formula	space group	case	theory	theoretical E_gap [eV]
ZrMoGe (zirconium molybdenum germanide)	Pnma, #62	(010) surface, d_slab = 3.5 Å	r²SCAN+SOC	0.00
Pd4SeS7	R3	-	TPSS	0.00
MoO2 (molybdenum oxide)	Fm-3m, #225	(111) surface, d_slab = 8.5 Å	r²SCAN+D3(BJ)-ATM	1.14
TaRu5Si4 (tantalum ruthenium silicide)	P4/mmm, #123	(101) surface, d_slab = 5.7 Å	SG4	0.00
Mg3Cd3SeSTe4	Cm, #8	-	DFT-HSE06	2.01
RhZnBi4	P4/mmm	-	optB88-vdW	0.00
Ta-Co compound TaCo5	Cmmm, #65	(100) surface, d_slab = 3.6 Å	r²SCAN+rVV10	0.00
TaCu	-	(101) film, about 10 Å thick ({221} on the underlying cubic axes), with Al for the outermost Cu	DFT-HSE06	0.00